- Cu4BaAs2 (10-14) (R-3m), terminated by Cu over Cu and As: r2SCAN E_vac − EF 3.50 eV
- Ga2Ca5N4 (001) (Cmce), terminated by half a layer of Ca over CaN: r2SCAN E_vac − EF 2.46 eV
- V2MgAg2BaO8 (P-3), Al-for-Mg substitution, chemical potentials set by the host's decomposition products: r²SCAN with HSE06 band edges (remark: further charges may be stable) defect formation energy at mid-gap 0.51 eV
- In2Ba4Te2Se5 (P4/mbm), Sn-for-In substitution, in the growth environment that most promotes this defect: r²SCAN+rVV10 with HSE06 band edges defect formation energy at mid-gap 0.48 eV
- C2H6K3O8P (100) (P-1), terminated by H over half a layer of O and K: r²SCAN+rVV10 surface energy per unit area 0.31 J m⁻²
- AgSnAsSe3 (P21/m): r²SCAN+rVV10 interlayer distance in the bulk crystal 8.04 Å, shortest interlayer contact 2.95 Å
- BiSb3O9 (P21/m), N-for-O substitution, Wyckoff position 4f (0.27, 0.54, 0.47): r²SCAN with HSE06 band edges emission FWHM at 300 K for electron capture in charge state 0 0.58 eV
- Cu3TaTe3Se (R3m), (0001) surface, ending in 3 Cu over Se, from the bulk band edges: HSE06 EA 4.34 eV